Simulation summary

crystal, space group, theory, result
SrHfAs2, R-3m, DFT (r2SCAN), volumetric mass density 7.01 g/cc; ΔE vs. competing phases -107 meV per atom; cohesive energy per atom 4.80 eV atom⁻¹; total density of states (TDOS) at E_F 0.10 per eV per atom
AgAlSiS4, "I-4, #82", DFT (PBE), theoretical direct band gap 3.08 eV
Cs2HgZnF6, "R-3m, #166", DFT (r2SCAN), formation enthalpy -2.49 eV atom⁻¹
CsAgGeF6, "P312, #149", DFT (r2SCAN), formation enthalpy -2.51 eV atom⁻¹